1. Zr4VC4 [I4/m]: r2SCAN meta-GGA elastic constant C13 83.24 GPa, elastic constant C33 422.3 GPa, elastic constant C44 121.7 GPa, largest spin moment on one atom 0.959 μB, Poisson's ratio (Hill average) 0.203, longitudinal speed of sound in a polycrystal 7.634 km/s
2. BAl2N2As [P3m1]: r2SCAN meta-GGA elastic constant C13 67.34 GPa, elastic constant C33 360.0 GPa, elastic constant C44 92.30 GPa, Poisson's ratio (Hill average) 0.219, longitudinal speed of sound in a polycrystal 9.187 km/s, transverse speed of sound in a polycrystal 5.513 km/s